DFT results

| Compound | Space group | Method | Remark | Result |
|---|---|---|---|---|
| CaZrO3 | No. 99 | SevenNet-0 (machine-learned potential) | doubtful: the cell is unstable against strain in DFT | elastic constant C11 200.9 GPa; elastic constant C12 48.05 GPa; elastic constant C13 75.92 GPa; elastic constant C33 62.08 GPa; elastic constant C44 -22.63 GPa |
| SbBN2 | P3m1 | PET-OMAD-S (machine-learned potential) | - | elastic constant C11 365.8 GPa; elastic constant C12 168.4 GPa; elastic constant C13 25.19 GPa; elastic constant C33 175.2 GPa; elastic constant C44 -27.91 GPa |
| Ba2CuS3 | No. 174 | PET-OMat-S (machine-learned potential) | - | elastic constant C11 35.15 GPa; elastic constant C12 45.82 GPa; elastic constant C13 4.27 GPa; elastic constant C33 60.19 GPa; elastic constant C44 -3.12 GPa |
| GaBAsSb | No. 156 | LDA | doubtful: the cell is unstable against strain in DFT | elastic constant C11 135.2 GPa; elastic constant C12 70.00 GPa; elastic constant C13 44.44 GPa; elastic constant C33 76.53 GPa; elastic constant C44 -19.85 GPa |
| Cu2AsBr | No. 160 | MACE-MPA-0 (machine-learned potential) | doubtful: it relaxed to a cell whose proportions differ from the given one's by over 8% | elastic constant C11 40.30 GPa; elastic constant C12 26.78 GPa; elastic constant C13 30.53 GPa; elastic constant C33 75.59 GPa; elastic constant C44 7.04 GPa |
| Ni | No. 139 | PET-OMat-S (machine-learned potential) | doubtful: the cell is unstable against strain in DFT | elastic constant C11 168.5 GPa; elastic constant C12 243.7 GPa; elastic constant C13 171.3 GPa; elastic constant C33 299.8 GPa; elastic constant C44 137.0 GPa |
| AgPO3 | No. 160 | SevenNet-l3i5 (machine-learned potential) | doubtful: the cell is unstable against strain in DFT | elastic constant C11 10.76 GPa; elastic constant C12 70.07 GPa; elastic constant C13 9.99 GPa; elastic constant C33 31.19 GPa; elastic constant C44 -37.78 GPa |
| InSbSe2Te | No. 160 | SevenNet-0+D3(BJ) (machine-learned potential) | - | elastic constant C11 48.30 GPa; elastic constant C12 49.72 GPa; elastic constant C13 27.50 GPa; elastic constant C33 52.16 GPa; elastic constant C44 4.86 GPa |
| In2CuSn | No. 225 | PBE | doubtful: the cell is unstable against strain in DFT | elastic constant C11 35.86 GPa; elastic constant C12 51.72 GPa; elastic constant C44 -16.22 GPa |
| NiIn2 | No. 164 | MACE-MPA-0 (machine-learned potential) | - | elastic constant C11 49.70 GPa; elastic constant C12 45.78 GPa; elastic constant C13 38.50 GPa; elastic constant C33 110.7 GPa; elastic constant C44 3.77 GPa |
| Pb3ZnTe4 | No. 166 | MACE-MPA-0 (machine-learned potential) | - | elastic constant C11 35.94 GPa; elastic constant C12 52.48 GPa; elastic constant C13 32.29 GPa; elastic constant C33 65.03 GPa; elastic constant C44 11.15 GPa |
| AgAuRe2O8 | No. 82 | MACE-MPA-0+D3(BJ) (machine-learned potential) | doubtful: it relaxed to a cell whose proportions differ from the given one's by over 8% | elastic constant C11 64.82 GPa; elastic constant C12 48.73 GPa; elastic constant C13 51.23 GPa; elastic constant C33 57.05 GPa; elastic constant C44 6.02 GPa |